DFT results

PBEsol gives Ni₂CoPtGe₄ in Pm, monoclinic an average volume per atom of 14 A^3/atom. MS0 predicts that Hf8Si in I4/mmm has a near-Fermi-level density of states (DOS, window half-width ≈ 0.2 eV) of 0.888 states/eV per atom. HSE06 predicts that a (10-10) film of SnFe₃ (about 9 Å thick, with Ga for the outermost Sn) has a total magnetic moment per atom of 2.1 Bohr magnetons per atom. SOGGA gives the (0001) facet of Sn₂Ti₆O in P3̄m1, trigonal (9.4 Å film) a near-Fermi-level density of states (DOS, window half-width ≈ 0.2 eV) of 1.359 states/eV per atom. HSE06 predicts that a bismuth-for-silicon substitution (site 1 of 4) in MoWSi₄C₆ in P3m1, trigonal (1 in 16) (remark: doubtful: it includes the strain energy of another functional's geometry) has a ΔE_sub of 5.0 eV. LDA predicts that a copper-for-palladium substitution in InNiPdMg in F4̄3m, cubic (25% Cu) has a near-Fermi-level density of states (DOS, window half-width ≈ 0.4 eV) of 0.478 states/eV per atom. mBEEF gives a molybdenum-for-titanium substitution in δ′-Ti₂N (1 in 20) (remark: doubtful: it includes the strain energy of another functional's geometry) a ΔE_sub of 1.5 eV. PBEsol gives AuAgCs₃I in C2/c, monoclinic a heat of formation of -0.5 eV per atom.